Simulation summary

| Compound | System | Functional | Remark | Diffusion activation energy E_D [eV] |
|---|---|---|---|---|
| single C atom inserted into amorphous Ti₃₅Si₂₂N₄₃ | one simulation cell, top saddle of the lowest-energy percolating diffusion path, with Si at 1.87 Å, Ti at 1.97 Å and Ti at 1.98 Å, ZPE neglected | RPBE on rescaled r²SCAN geometries | not checked against measurements; a site's energy may be too low, if the glass itself settled; a cell of the glass isn't fully settled; the settled glass's own saddles weren't calculated, which makes the barrier unsure; a most stable site has a host atom moved to another place, and a lower one may have been missed; for H in metallic glasses such barriers are mostly above the measured ones; a learned potential made the glass | 2.03 |
| single Br atom inserted into amorphous W₂N | in one cell, at the highest saddle of the easiest endless path, with nearby atoms W 2.37, W 2.38, W 2.43, N 2.46, N 2.50, W 2.92, W 3.00 Å away, without zero-point energy | RPBE on rescaled r²SCAN geometries | not checked against measurements; a site's energy may be too low, if the glass itself settled; the glass itself settled at a saddle, which makes this unsure; a most stable site has a host atom moved to another place, and a lower one may have been missed; an unconverged hop may be higher; for H in metallic glasses such barriers are mostly above the measured ones; a learned potential made the glass | 4.30 |
| single F atom inserted into amorphous Ti₃₇Al₂₇C₃₆ | in one cell, at the highest saddle of the easiest endless path, with nearby atoms Al 1.73, Ti 2.01, Al 2.54 Å away, without zero-point energy | PBEsol on rescaled r²SCAN geometries | not checked against measurements; a site's energy may be too low, if the glass itself settled; a cell of the glass isn't fully settled; the settled glass's own saddles weren't calculated, which makes the barrier unsure; a most stable site has a host atom moved to another place, and a lower one may have been missed; for H in metallic glasses such barriers are mostly above the measured ones; a learned potential made the glass | 1.91 |
| single S atom inserted into amorphous WN | avg. over cells, w/o ZPE | PBEsol on rescaled r²SCAN geometries | not checked against measurements; an unconverged hop may be higher; the glass itself settled at a site, which makes this unsure; a most stable site has a host atom moved to another place, and a lower one may have been missed; for H in metallic glasses such barriers are mostly above the measured ones; a learned potential made the glass | 4.55 |
| single O atom inserted into amorphous Ni₅₅W₄₅ | single cell, highest saddle of the easiest percolating path, neighbours Ni 1.85, W 2.01, W 2.10, W 2.25 Å, no ZPE | RPBE on rescaled r²SCAN geometries | not checked against measurements; the glass itself settled at a site, which makes this unsure; a cell of the glass isn't fully settled; the settled glass's own saddles weren't calculated, which makes the barrier unsure; a most stable site has a host atom moved to another place, and a lower one may have been missed; for H in metallic glasses such barriers are mostly above the measured ones; a learned potential made the glass | 2.06 |
| an extra S atom in amorphous MoN | in one cell, at the highest saddle of the easiest endless path, with nearby atoms N 1.91, Mo 2.31, Mo 2.33, Mo 2.33, Mo 2.61, Mo 2.90 Å away, without zero-point energy | PBEsol on rescaled r²SCAN geometries | not checked against measurements; a most stable site has a host atom moved to another place, and a lower one may have been missed; for H in metallic glasses such barriers are mostly above the measured ones; a learned potential made the glass | 3.56 |
| an extra F atom in amorphous TiN | mean over cells, without zero-point energy | PBEsol on rescaled r²SCAN geometries | not checked against measurements; the glass itself settled at a site, which makes this unsure; a most stable site has a host atom moved to another place, and a lower one may have been missed; a cell of the glass isn't fully settled; the settled glass's own saddles weren't calculated, which makes the barrier unsure; for H in metallic glasses such barriers are mostly above the measured ones; a learned potential made the glass | 3.34 |
| single O atom inserted into amorphous VN | begun with parallel moments, in one cell, at the highest saddle of the easiest endless path, with nearby atoms V 1.93, V 1.98, V 2.00 Å away, without zero-point energy | RPBE on rescaled PBEsol geometries | not checked against measurements; the magnetic state may change with the impurity at a site; the glass itself settled at a site, which makes this unsure; a most stable site has a host atom moved to another place, and a lower one may have been missed; for H in metallic glasses such barriers are mostly above the measured ones; a learned potential made the glass | 2.08 |
| single B atom inserted into amorphous WN | one cell, TS of the lowest-barrier percolation pathway, neighbors N–1.43 Å, W–2.11/2.43/2.55/2.59/2.69 Å, ZPE neglected | PBEsol on rescaled r²SCAN geometries | not checked against measurements; a most stable site has a host atom moved to another place, and a lower one may have been missed; one hop may have a higher saddle; an unconverged hop may be higher; for H in metallic glasses such barriers are mostly above the measured ones; a learned potential made the glass | 3.32 |
| single O atom inserted into amorphous Cu₅₀Ta₅₀ | avg. over cells, w/o ZPE | r2SCAN | not checked against measurements; the glass itself settled at a site, which makes this unsure; a most stable site has a host atom moved to another place, and a lower one may have been missed; for H in metallic glasses such barriers are mostly above the measured ones; a learned potential made the glass | 1.91 |
| an extra S atom in amorphous Ti37Al27C36 | in one cell, at the highest saddle of the easiest endless path, with nearby atoms Al 2.39, Al 2.41, Ti 2.45, Ti 2.45, Ti 2.55, Al 2.74 Å away, without zero-point energy | PBEsol on rescaled r²SCAN geometries | not checked against measurements; a most stable site has a host atom moved to another place, and a lower one may have been missed; for H in metallic glasses such barriers are mostly above the measured ones; a learned potential made the glass | 1.94 |